[one-shot HSE06 on r2SCAN+rVV10 orbitals and geometries] a free-standing (100) film of 6 cation layers cut from polar orthorhombic (Pca21) Hf0.5Zr0.5O2, polar axis c, Hf and Zr in alternate planes, 1×2 cell, bare, doped with 1 Ce for Hf per 51 Å² cell, dopants in the middle layers (remark: not checked against measurements): incorporation energy per Ce dopant from fluorite-structure CeO2, with monoclinic HfO2 as by-product = 0.501 eV per Ce
[r2SCAN+rVV10] isolated slab with 6 metal-atom layers built from bulk ferroelectric Pca21 ZrO2 in the (100) orientation, 1×2 surface supercell, polar axis c, bare, 1 Ce on the Zr sublattice per 51 Å² cell, dopants in the middle layers (remark: not checked against measurements; the doped film is only metastable): incorporation energy per Ce dopant from fluorite-structure CeO2, with monoclinic ZrO2 as by-product = 0.584 eV per Ce, magnitude of the dopant-induced change in the vacuum potential step across the slab = 0.06 eV